Simulation summary

crystal; symmetry; method; lowest optical phonon frequency at Γ (imaginary shown as negative) [1/cm]
monoclinic InGaBAlSb4; Pm, monoclinic; r2SCAN; 37.23